CaTlI3, free-standing 2D crystal | PBEsol | VBM depth below vacuum 5.89 eV
Pb3S2I2, (110) film, about 12 Å thick (on the ordered crystal's own axes), with Sr for the outermost Pb | r2SCAN | VBM depth below vacuum 5.85 eV
12H-CdI2 [P-3m1, trigonal], free-standing 2D crystal, 2 layers | HSE06+D3 | VBM depth below vacuum 7.00 eV
As2Se3 [P-3m1], sheet, 3 layers | MS1 (remark: doubtful: the k-points may have missed a band edge, or a crossing of bands) | VBM depth below vacuum 5.27 eV
(001)-oriented Ca2MgS3 surface [Immm, orthorhombic], 11.6 Å film | r2SCAN+D3(BJ) | VBM depth below vacuum 4.43 eV
(001)-oriented Lu2TiO5 surface [Cmcm, orthorhombic], 5.1 Å film | HSE06 | VBM depth below vacuum 5.17 eV
(101)-oriented LiLuS2 surface [I41/amd, tetragonal], 9.5 Å film | PBEsol | VBM depth below vacuum 5.79 eV
(001)-oriented HfFe4Ge6 surface [I-42m, tetragonal], 13.0 Å film | LAK | VBM depth below vacuum 5.16 eV